Simulation summary

Task: estimate the mBJ result for Ba2InGaO5 (Cm, monoclinic) (+1% biaxial strain in (001), no Poisson relaxation).
Answer: electron effective mass 0.44 m0

Task: estimate the rev-vdW-DF2 result for Hf3S5Te (P31m, trigonal).
Answer: electron effective mass 0.53 m0

Q: What does GFN1-xTB (tight binding) give for wurtzite BP (P63mc) (+6.75% shear strain between [1-100] and [11-20]) (remark: doubtful)?
A: The electron effective mass is 0.52 m0.
Experiment gives unstrained BP (zincblende, F-43m) an electron mass of 0.67 m_e (300 K).

Q: What does r2SCAN+D3(BJ) give for Ba2Ag2Te2Se (C2/m) (remark: doubtful)?
A: The electron effective mass is 0.53 m0.

Task: estimate the vdW-DF2 result for RbSbTe2 (R3m, rhombohedral).
Answer: electron effective mass 0.14 m0

Q: What does revTPSS give for Ba2ScBiZr2O9 (Cmmm, orthorhombic)?
A: The electron effective mass is 0.65 m0.

Task: estimate the PBEsol+D3 result for As4GeS8 (F-43m) (at 4.5 GPa).
Answer: electron effective mass 0.26 m0

Task: estimate the r2SCAN+D4 result for C10H8N6 (P21/c, monoclinic) (+1.12% shear deformation between [100] and [010]).
Answer: electron effective mass 6.29 m0